Calculated properties

At the PBEsol on HSE06 geometries level, a rhodium-on-gallium substitution in ZnGaInO4 in P2/m (Ga and Zn ordered in rows, charge -1, spin 1/2, about Cs symmetry, nucleus: In with 6 O at 2.15 to 2.23 Å, 3.63 Å from the atom with the most spin, mean of 2 alike) (remark: the isotropic part lacks core polarization) shows a Fermi contact hyperfine parameter a of ¹¹⁵In of -24.2 MHz and a ¹¹⁵In dipolar hyperfine coupling T (A∥ = A_iso + 2T) of 0.36 MHz.